formula & system & method & remark & energy change per molecule on reaction of the gas with the uncoated surface (negative if energy is released) [eV] & Φ$_{bare}$ [eV] \\
\hline
clean Cu(100) & ordered monolayer of the alkyne C14H26 (R-C≡CH → RCC* + ½ H2, R = dodecyl), grafting density 3.94 molecules/nm², 1 per simulation cell & BEEF-vdW on rev-vdW-DF2 geometries & not checked against measurements & -1.26 & 4.77 \\